formula & case & functional & remark & average cation charge from Bader analysis in cation layer 7 [e] & average cation charge from Bader analysis in cation layer 8 [e] \\
\hline
wurtzite-phase Al0.67Sc0.33N(0001) layer between two platinum (111) contacts held at the same potential & 8 cation planes thick, ordered alloy with zigzag chains of the rarer cation, fcc Pt strained to fit the film, abrupt single-domain model, polarized from bottom to top, with one added N atom in the layer of cation plane 3 from the bottom, one per 55 Å², neutral cell, planes counted from the interface that the polarization points away from & r²SCAN+rVV10 & not checked against measurements & 2.23 & 2.19 \\